Computed values

Within GAM, ordered CdGeP₁.₅As₀.₅ (space group C2) is found to have a directionally averaged hole effective mass (harmonic mean) of 0.147 m₀.
Sn incorporated on the Ta sublattice in M'-type gadolinium tantalate (substituted fraction x = 1/4) was studied in GGA-PBEsol, where its substitutional energy equals 6.72 eV.
When bulk ZnSe (F-43m) is measured, the band gap is 2.71 eV (298 K). Within HSE, the (11-20) surface of ZnSe (space group R3m) (6.0 Å film) is found to have a computed smallest valence-to-conduction band gap at the same k-point of 3.280 eV.
Within HSE, the (010) surface of Ti3V2C5 (space group C2/m) (8.4 Å film) is found to have a work function Φ of 4.16 eV.
Within HSE, ordered AlP₀.₅As₀.₂₅Sb₀.₂₅ (112̄0) (space group P3m1) (t_film = 4.0 Å) is found to have a surface energy γ of 0.57 J/m².
RbSb₂ (110) (space group C2/m) (t_film = 8.0 Å) was studied in HISS, where its computed smallest valence-to-conduction band gap at the same k-point equals 1.151 eV.
Within r²SCAN, N incorporated on the C sublattice (site 1 of 6) in MoTiSiC₃ (space group P3m1) (substituted fraction x = 1/18) is found to have an electronic density of states near the Fermi level (within about 0.4 eV) of 0.356 states/eV per atom.
Neutral Zn on the Ca site in Ga₃ZnIr₄Ca₂ (space group P4̄m2) (30-atom supercell, elemental reference states) was studied in r²SCAN (remark: doubtful: it includes the strain energy of another functional's geometry), where its defect formation enthalpy ΔH_f equals 2.79 eV.
UCaBa₂O₆ (010) (space group P2₁/c) (t_film = 6.1 Å) was studied in r2SCAN+D3(BJ), where its VBM depth below vacuum equals 4.75 eV.
Within HISS, the (001) surface of MgCo4Ge6 (space group I-42m) (12.9 Å film) is found to have a work function Φ of 5.18 eV.
Within GGA-PBEsol, NbMo (space group Pm-3m) is found to have an electronic density of states near the Fermi level (within about 0.2 eV) of 0.565 states/eV per atom, an average Fermi velocity of 8.646 10⁵ m/s, a Voigt–Reuss–Hill shear modulus of 89.07 GPa, a VRH-averaged elastic modulus E of 236.9 GPa, an elastic stiffness c11 of 408.2 GPa and an elastic stiffness c12 of 144.0 GPa.
Within r2SCAN+D3(BJ)-ATM, I incorporated on the Cl sublattice in MgO₈Cl₂ (space group P2₁/c) (substituted fraction x = 1/8) is found to have a computed largest E_g near the Fermi energy of 3.562 eV and a computed occupied-unoccupied gap of 3.562 eV.